Computed values

Q: What does harmonic transition-state theory on rev-vdW-DF2 give for the reaction SiH2I2* → SiHI2* + H* on Si-terminated NiSi2(111) precovered with 15.6 Si per nm² (1.15 nm² cell) (remark: this method missed its lab check on clean surfaces' barriers; a lower path, on which other bonds change too, may exist; only an estimate, as no saddle converged)?
A: The decadic logarithm of the forward rate coefficient in s⁻¹ at 200 °C is 6.8, the decadic logarithm of the forward rate coefficient in s⁻¹ at 300 °C is 7.7, the decadic logarithm of the forward rate coefficient in s⁻¹ at 400 °C is 8.3 and the log10 of the reactive sticking coefficient at 300 °C is -5.1.

Task: estimate the DD-PBE0 on HSE06 geometries result for a pair made of a La atom occupying a Hf lattice site and a Sc atom occupying a Hf lattice site (La_Hf–Sc_Hf) in ordered Hf0.5Zr0.5O2 (Pc) (polar orthorhombic phase, Hf and Zr in alternate (001) planes, charge -1, spin 1/2, about C1 symmetry, nucleus: La with 8 O at 2.30 to 2.94 Å, part of the defect, 2.31 Å from the atom with the most spin) (remark: this charge is never the stable one; the isotropic part lacks core polarization).
Answer: isotropic part of the ¹³⁹La hyperfine tensor 128 MHz and lanthanum-139 axial hyperfine parameter b (with A∥ = a + 2b) 46.6 MHz

Task: estimate the r2SCAN on HSE06 geometries result for a pair made of a Cl atom occupying an O lattice site and a Li atom occupying a Ga lattice site (Cl_O–Li_Ga) in monoclinic gallia (charge +1, spin 1, on the Ga site with 4 O at a mean 1.84 Å and the O site with 3 Ga at a mean 1.91 Å, about Cs symmetry, nucleus: O with 1 Li at 1.84 Å and 2 Ga at 1.89 to 1.99 Å, with the most spin, mean of 2 alike) (remark: in a test radical the isotropic part was over 25% off the all-electron value).
Answer: isotropic hyperfine parameter a for ¹⁷O -50.2 MHz and axial component of the ¹⁷O hyperfine tensor, (A∥ − A_iso)/2 -55.5 MHz

Q: What does r2SCAN on HSE06 geometries give for F on O's site next to Ti on Hf's site in HfSiO4 (I41/amd) (charge 0, spin 1/2, about Cs symmetry, nucleus: Ti with 7 O at 2.01 to 2.33 Å, part of the defect and with the most spin) (remark: not checked against measurements; the sign means little, as η is near 1)?
A: The e²qQ/h of ⁴⁷Ti is -35.6 MHz.

Q: What does r2SCAN give for a pair of Mn atoms, each substituting for Mo, in cubic molybdenum (Im-3m) (supercell of 108 sites, pair 3.11 Å apart on sites 3.15 Å apart with 4 host neighbours in common, moments aligned parallel) (remark: not checked against measurements; the functionals find different magnetic states; this functional magnetizes the host in some of these cells, perhaps spuriously)?
A: The relative energy of the antiferromagnetically aligned configuration with respect to this one is 0.128 eV.

Q: What does r2SCAN give for a Zn atom (neighbours O at 1.94, 1.96 and 2.02 Å; nearest metal Zn at 2.54 Å; 2.83 Å from the defect) at an O vacancy holding one H (charge 0; as H on metal; the missing O was bonded to 2 Ga and 1 Zn; nearest metals Ga at 1.9 Å, Ga at 2.1 Å, Zn at 2.5 Å, Zn at 2.8 Å and Zn at 2.8 Å) in amorphous gallium zinc oxide with an atomic Ga:Zn ratio of 1:5 (remark: a learned potential made the glass; it may ionize in a larger cell; this form is never the stable one in HSE06)?
A: The spin-up minus spin-down s-electron count in the atomic PAW sphere is 0.042 electrons, the p contribution to the atom's net spin in its projector augmented-wave (PAW) sphere is 0.050 electrons and the local d spin magnetization in the PAW sphere is 0.020 electrons.

Task: estimate the LAK on r2SCAN geometries result for a Zn atom (neighbours O at 1.93, 2.01 and 2.06 Å; H at 1.89 Å; nearest metal In at 2.79 Å; 1.77 Å from the defect) at an O vacancy holding one H (charge 0; as H on metal; the missing O was bonded to 3 In and 1 Zn; nearest metals Zn at 1.8 Å, In at 1.9 Å, In at 2.3 Å, In at 2.3 Å and Ga at 3.5 Å) in amorphous InGaZnO4 (a-InGaZnO4) (remark: not checked against measurements; a learned potential made the glass; it may ionize in a larger cell; the isotropic part lacks core polarization; this form is never the stable one in HSE06).
Answer: A_iso(⁶⁷Zn) 106 MHz, principal ⁶⁷Zn hyperfine coupling constant of smallest magnitude 99.0 MHz, intermediate-magnitude principal component of the zinc-67 hyperfine interaction 102 MHz and ⁶⁷Zn hyperfine principal value (largest in magnitude) 118 MHz

Q: What does PBEsol on HSE06 geometries give for a pair made of a Si atom occupying an As lattice site and a Si atom occupying an As lattice site (Si_As–Si_As) in gallium(III) arsenide (charge -1, spin 1/2, about C2v symmetry, nucleus: As with 4 Ga at 2.45 to 2.46 Å, 8.05 Å from the atom with the most spin, mean of 2 alike) (remark: probably depends on the cell's size; the isotropic part lacks core polarization; in a test radical the isotropic part was over 25% off the all-electron value)?
A: The isotropic hyperfine coupling to arsenic-75 is 1.46 MHz and the axial hyperfine interaction parameter b for ⁷⁵As (where A∥ = a + 2b) is 7.99 MHz.

Task: estimate the HSE06 result for an added F atom (bonded to 1 Si at 1.59 Å; 0.9 Å into the amorphous SiO2 from the Si/SiO2 interface at the channel's lower face) at a Si dangling bond (backed by two Si and one O) with added F (charge 0; 0.2 Å into the amorphous SiO2 from the Si/SiO2 interface at the channel's lower face) in a stack of La-doped HfO2/SiO2 on Si(001) (remark: one small model of the interface).
Answer: ground-state F partial charge from intrinsic atomic orbitals -0.54 e

Q: What does PBEsol ΔSCF on r2SCAN+rVV10 geometries give for a surface Si atom (bonded to 3 N, and to O of the adsorbate; 0.2 Å below the adsorbate-free surface's top heavy atom) beside reacted O2 (turned into HO2 (with H from the slab, on Si)) on β-Si3N4(0001) with 6.0 Si-H and 6.0 NH per nm² (at a coverage of 0.67/nm²) (remark: its lab check passed, but had no case like this; other products may be lower)?
A: The Si 2p3/2 binding energy (referenced to the vacuum level of the adsorbate-free surface, calibrated to one measured line) is 105.76 eV and the ΔBE(Si 2p3/2) vs. the substrate peak is 0.25 eV.

Q: What does rev-vdW-DF2 give for an ordered monolayer of the thiol C12H26S (R-SH → RS* + ½ H2, R = dodecyl) on bare tetragonal W2N(001), of the β-Mo2N type (3.64 molecules per nm², 2 per cell) (remark: this kind of calculation missed its lab check)?
A: The z_max(molecules) − z_max(uncoated surface), excluding H atoms is 11.5 angstrom.

Q: What does HSE06 on r2SCAN geometries give for an H atom (neighbours Zn at 1.58 Å (which has 3 O), Zn at 1.80 Å (5 O); nearest O at 2.59 and 2.81 Å) at interstitial H (charge -1; as H on metal; nearest metals Zn at 1.6 Å, Zn at 1.8 Å, Ga at 3.1 Å, Ga at 3.2 Å and Zn at 3.3 Å) in amorphous gallium zinc oxide with an atomic Ga:Zn ratio of 1:1 (remark: such values missed their lab check, which had only other elements; a learned potential made the glass; usually not the lowest form at this charge)?
A: The ²H quadrupolar coupling constant (C_Q) is 0.074 MHz and the quadrupolar asymmetry parameter ηQ is 0.27.

Q: What does ωB97M-V/C-PCM//B3LYP-D4 give for the aqueous cleavage of the Si-N bond of Si(NHSiH3)(OH)2-NHSiH3 (a cluster model of silicon nitride) by HF2⁻ (3 further explicit waters, etchant at 1 mol/L, associative path) (remark: this method missed its lab check)?
A: The relative Gibbs energy of TS3 (Si-N scission, 25 °C, separated reactants = 0) is 13.8 kJ mol⁻¹.

Task: estimate the PBEsol result for cubic carborundum (F-43m) (pure shear stress on the (110) plane in the [001] direction) (remark: not checked against measurements).
Answer: engineering shear strain γ at the ideal shear strength 28 %

Q: What does PBE0-D3(BJ)/SMD//B3LYP-D4 give for Si–O bond cleavage in Si(OH)3-OH via acid hydrolysis with H3O⁺ in water (1 explicit waters beyond the reactants, c(etchant) = 1 mol/L, associative) (remark: this method missed its lab check; with so few waters the barrier may be far off)?
A: The ΔG‡ at 25 °C (maximum rise in G from the reactants or any prior minimum) is 60.5 kJ mol⁻¹ and the log10 of the Eyring rate constant per bond (s⁻¹) at 25 °C and 1 M etchant is 2.2.

Q: What does LAK on r2SCAN geometries give for an O atom (bonded to 1 In and 2 Ga; 3.94 Å from the defect) at interstitial H (charge +1; as a hydroxyl; nearest metals Ga at 2.4 Å, Ga at 2.5 Å, Ga at 2.6 Å, Ga at 3.0 Å and Ga at 3.4 Å) in amorphous In-Ga oxide (In:Ga = 1:5) (remark: such values missed their lab check; a learned potential made the glass)?
A: The oxygen-17 quadrupolar coupling C_Q is 6.12 MHz.